Task: estimate the r²SCAN+rVV10 result for orthorhombic potassium cadmium telluride (K2Cd3Te4) [Pnma].
Answer: bulk modulus 22 GPa